Computed values

compound & case & method & remark & summed spin population Σρ(Ga) [electrons] & summed spin population Σρ(Mn) [electrons] & summed spin population Σρ(N) [electrons] \\
\hline
wurtzite gallium nitride & Mn incorporated on the Ga sublattice paired with a Ga vacancy defect, charge +2, spin 5/2, about Cs symmetry & DD-PBE0 on HSE06 geometries & a state with opposed spins is lower; the ground state is unsure & 0.08 & 2.06 & 2.86 \\